First-principles data

According to DFT-HSE06, Ca3PbF8 (Pm-3m) has an electronic permittivity of 2.35, a lowest optical vibration at Γ of 93 cm⁻¹ and a highest vibration at Γ, with the longitudinal shift of 430 cm⁻¹.

According to DFT-HSE06, K3S2 (Immm) has a calculated band gap of 3.19 eV.

Experimentally, Na2Al2O(BO3)2 (trigonal, P-31c) has a density of 2.532 g/cm³ (powder, calculated from X-ray cell, X-ray Rietveld refinement). According to DFT-r2SCAN, Na2Al2O(BO3)2 (C2) has a density of 2.52 g/cm³, an energy above competing phases of 12 meV/atom and a cohesive energy of 5.97 eV/atom.

At the HSE06 with spin-orbit coupling level, HgW2PS3 (P-6m2) shows a spin splitting at the conduction edge in HSE06 of 25 meV, a band gap with spin-orbit coupling in HSE06 of 1.06 eV, a spin splitting at the valence edge in HSE06 of 493 meV, an excess of the least direct gap over the band gap with spin-orbit coupling in HSE06 of 0.00 eV and a valley splitting of the valence edge in HSE06 of 493 meV.

According to DFT-r2SCAN, CsCu3S2 (P-3m1) has an electronic permittivity by r2SCAN of 5.00.

According to r2SCAN+rVV10, K3SiF7 (P4/mbm) (remark: without LO-TO splitting) has a top optical phonon of 785 cm-1.

According to DFT-r2SCAN, U2WRuB8 (Amm2) (no spin) has an energy of formation of -0.52 eV/atom.

At the phonons alone in r2SCAN, at 300 K level, TiMoS2 (P-6m2) shows a mean free path of electrons at 300 K in r2SCAN of 2.9 nm.